formula & functional & Al-F distance in the transition state (breaking bond) [Å] & magnitude of the transition state's imaginary frequency (rigid slab) [cm-1] & net Bader charge on the adsorbate in the transition state [e] & zero-point correction to the forward barrier [eV] \\
\hline
the reaction AlClF2* → AlClF* + F* on Al/Ir-terminated IrAl(110) & rev-vdW-DF2 & 2.95 & 99 & -0.44 & -0.02 \\